DFT results

With r2SCAN+rVV10, we obtain for melt-quenched amorphous Hf0.54Ti0.22Nb0.13Al0.11O2.01 (remark: a learned potential made the glass) a gravimetric density of 7.062 g/cm³, a Young's modulus E of 140.906 GPa, an average cation coordination of 5.990, an avg. bond length of 2.028 Å and a formation energy per atom of -3.457 eV atom⁻¹.
Calculations on substitutional tungsten on the aluminum site in melt-quenched amorphous O0.6La0.2Al0.2 with HSE06 (remark: this method missed its lab check; a learned potential made the glass) yield a σ of the vertical level E − EV over sites, q = +3 → +2 of 0.05 eV, a σ of the vertical level E − EV over sites, q = +2 → +3 of 0.38 eV, a σ of the vertical level E − EV over sites, q = +2 → +1 of 0.35 eV, a σ of the vertical level E − EV over sites, q = +1 → +2 of 0.67 eV, a σ of the vertical level E − EV over sites, q = +1 → 0 of 0.32 eV and a σ of the vertical level E − EV over sites, q = 0 → +1 of 0.56 eV.
Calculations on melt-quenched amorphous Ge17Sb8Te75 with r2SCAN+rVV10 (remark: a learned potential made the glass; this method failed its lab check; its conductivities tend to be low) yield an Allen–Feldman thermal conductivity κAF at 300 K of 0.139 W/(m K) and a thermal diffusivity α at 300 K of 0.120 mm²/s.
With r2SCAN with HSE06's shift, we obtain for melt-quenched amorphous Zr0.75Al0.13Ti0.12O1.935 (remark: a learned potential made the glass) a theoretical band gap energy by the Tauc method of 4.519 eV and a n(633 nm) of 2.157.
Calculations on melt-quenched amorphous In0.92Sn0.08O1.54 with r2SCAN (remark: a learned potential made the glass) yield a dielectric constant κ (static) of 15.352.
Calculations on melt-quenched amorphous Al0.84La0.08Si0.08O1.54 with r2SCAN+rVV10 (remark: a learned potential made the glass; this method failed its lab check; its conductivities tend to be low) yield an AF thermal conductivity at 600 K of 1.55 W/(m K).
With r2SCAN+rVV10, we obtain for melt-quenched amorphous Ti0.83Pb0.17O1.83 (remark: a learned potential made the glass; this method failed its lab check; its conductivities tend to be low) an Allen–Feldman thermal conductivity κAF at 300 K of 0.966 W/(m K) and a thermal diffusivity α at 300 K of 0.391 mm²/s.
Calculations on melt-quenched amorphous Ge31Se32Te37 with r2SCAN+rVV10 (remark: a learned potential made the glass; this method failed its lab check; its conductivities tend to be low) yield an AF thermal conductivity at 600 K of 0.133 W/(m K).
Calculations on melt-quenched amorphous Hf0.59Si0.3Zr0.11O2 with r2SCAN+rVV10 (remark: a learned potential made the glass) yield an average Z*(Hf) of 4.80 e, an average Z*(O) of -2.23 e, an average Z*(Si) of 3.58 e and an average Z*(Zr) of 4.89 e.
Calculations on melt-quenched amorphous Sn0.71Mg0.22Ga0.07O1.745 with r2SCAN+rVV10 (remark: a learned potential made the glass; this method failed its lab check; its conductivities tend to be low) yield an AF thermal conductivity at 100 K of 0.438 W/(m K), an AF thermal conductivity at 150 K of 0.600 W/(m K), an AF thermal conductivity at 200 K of 0.716 W/(m K), an AF thermal conductivity at 250 K of 0.797 W/(m K), an AF thermal conductivity at 400 K of 0.925 W/(m K) and an AF thermal conductivity at 500 K of 0.963 W/(m K).
Calculations on melt-quenched amorphous Sb36Se25Te39 with r2SCAN with HSE06's shift (remark: a learned potential made the glass) yield a n(1550 nm) of 4.328.
With r2SCAN, we obtain for melt-quenched amorphous As23Ga23Ge21Se33 (remark: a learned potential made the glass) a dielectric constant κ (static) of 16.587.